First-principles data

With r2SCAN ΔSCF on r2SCAN+rVV10 geometries, we obtain for a surface N atom (bonded to 2 Si, and to Ge of the adsorbate; 0.3 Å below the adsorbate-free surface's top heavy atom) beside reacted GeH4 (split into GeH3 (on N and Si) and H (on Si)) on clean β-Si3N4(0001) slab (adsorbate coverage of 0.67 per nm²) (remark: its lab check passed, but had no case like this; the surface is metastable, as it has a lower form; other products may be lower) a BE(N 1s) relative to E_vac of the surface prior to adsorption (single-line experimental calibration) of 403.47 eV, a N 1s chemical shift referenced to the substrate's own N 1s line of 0.84 eV, a N 1s core-level shift excluding final-state screening, relative to the same line of the substrate of 0.88 eV and a relaxation contribution to the N 1s chemical shift with respect to the substrate peak of -0.04 eV. Calculations on an N atom (bonded to 2 C and Ti, and to Mo of the surface; one of 2 alike) of intact adsorbed Ti(NMe2)4 on O-covered Mo(110) (0.50 ML, threefold sites, 2×1) (adsorbate coverage of 0.89 per nm²) with PBEsol ΔSCF on r2SCAN+rVV10 geometries (remark: its lab check passed, but had no case like this; at best metastable, as a reacted form is lower) yield a binding energy of the N 1s photoemission line (zero at the Fermi level, calibrated using one measured line) of 398.01 eV.